{"formula": "ordered TiBr1.5Cl1.5", "sg": "Pm, monoclinic", "xc": "r²SCAN+U+rVV10 shifted to the HSE06 gap", "theoretical excess of the optical onset over the energy gap [eV]": 0.05, "direct optical absorption onset E_onset at 10 μm⁻¹ [eV]": 3.84, "589 nm absorption coefficient due to k-conserving transitions [per μm]": 0.00, "ideal solar cell efficiency for a 0.5 μm thick absorber with direct absorption only [%]": 6.7}